Calculated properties

| formula | space group | method | result |
|---|---|---|---|
| Rb6Au2ICl3 | C2/m | r2SCAN+rVV10 | average Rb Bader charge 0.83 e; average Au Bader charge -0.79 e; average I Bader charge -0.80 e; average Cl Bader charge -0.86 e |
| Na$_3$U$_4$O$_{12}$ | R$\bar{3}$ | r2SCAN+U | average Na Bader charge 0.89 e; average U Bader charge 2.92 e; average O Bader charge -1.19 e |